compound	space group	system	functional	result
Sr3Fe3Si2NbO14	P321	spins up-up-down	HSE06	calculated band gap 4.06 eV
Pb3Sn2MgS6	C2/m	-	r2SCAN	effective mass of electrons 0.16 m_0